First-principles data

| Crystal | Space group | System | Method | Result |
|---|---|---|---|---|
| Ag2MgSiTe4 | I-4, no. 82 | interstitial H (H_i) | the study of a defect (r²SCAN+rVV10, against HSE06's band edges) | defect's formation energy in mid-gap, under the growth that favours it 1.57 eV |
| Hf5Ge2Si3O20 | I-4 | interstitial Ni | the study of a defect (r²SCAN, against HSE06's band edges) | defect's formation energy in mid-gap, under the growth that favours it 3.76 eV; mid-gap cost of interstitial Ni from its element 3.69 eV |
| SrSnSe2 (strontium tin selenide) | P21/c, no. 14 | Sb dopant on a Se site (SbSe) | the study of a defect (r²SCAN+rVV10, against HSE06's band edges) | defect's formation energy in mid-gap, under the growth that favours it 0.92 eV |
| ZnBeTe2 (zinc beryllium telluride) | I-42d, no. 122 | Sb dopant on a Te site (SbTe) | the study of a defect (r²SCAN, against HSE06's band edges, with one trapped carrier's self-interaction removed) | defect's formation energy in mid-gap, under the growth that favours it 0.17 eV |
| In6WO12 | R-3 | Cd on In's site | the study of a defect (r²SCAN, against HSE06's band edges) | defect's formation energy in mid-gap, under the growth that favours it 1.57 eV |
| MgZnGeO4 | P4122, no. 91 | interstitial Au (Au_i) | the study of a defect (r²SCAN, against HSE06's band edges) | defect's formation energy in mid-gap, under the growth that favours it 4.70 eV; mid-gap cost of interstitial Au from its element 4.70 eV |
| wurtzite-kesterite CZSiS | - | interstitial H (H_i) | the study of a defect (r²SCAN, against HSE06's band edges) | defect's formation energy in mid-gap, under the growth that favours it 1.86 eV |
| InAlS2 (indium aluminum sulfide) | P63mc, no. 186 | Cd dopant on an In site (CdIn) | the study of a defect (r²SCAN+rVV10, against HSE06's band edges) | defect's formation energy in mid-gap, under the growth that favours it 1.16 eV |
| MgZnO2 (magnesium zinc oxide) | Pna21, no. 33 | Cu dopant on a Mg site (CuMg) | the study of a defect (r²SCAN, against HSE06's band edges) | defect's formation energy in mid-gap, under the growth that favours it 0.75 eV |
| Zn4SeS3 | P3m1, no. 156 | P dopant on a S site (PS) | the study of a defect (r²SCAN+rVV10, against HSE06's band edges, with one trapped carrier's self-interaction removed) | defect's formation energy in mid-gap, under the growth that favours it 0.26 eV |
| Li2NdCuOSeS | P4/nmm, no. 129 | N dopant on an O site (NO) | the study of a defect (r²SCAN+rVV10, against HSE06's band edges) | defect's formation energy in mid-gap, under the growth that favours it 2.13 eV |
| Li5Ba6Cu5CdGe4Si2S24 | P1, no. 1 | P dopant on a S site (PS) | the study of a defect (r²SCAN, against HSE06's band edges) | defect's formation energy in mid-gap, under the growth that favours it 1.05 eV; peak energy of the acceptor's emission 1.49 eV |
| ZnS (zinc monosulfide) | Pa-3, no. 205 | P dopant on a S site (PS) | the study of a defect (r²SCAN+rVV10, against HSE06's band edges) | defect's formation energy in mid-gap, under the growth that favours it 1.03 eV |
| Na2MgSbBr | P-3m1, no. 164 | interstitial H (H_i) | the study of a defect (r²SCAN, against HSE06's band edges) | defect's formation energy in mid-gap, under the growth that favours it 0.80 eV |
| cubic lithium zinc antimonide | - | interstitial H (H_i) | the study of a defect (r²SCAN, against HSE06's band edges) | defect's formation energy in mid-gap, under the growth that favours it 1.36 eV |
| Cu3TaSe2S2 | Cmm2, no. 35 | As dopant on a Se site (AsSe) | the study of a defect (r²SCAN, against HSE06's band edges) | defect's formation energy in mid-gap, under the growth that favours it 0.74 eV |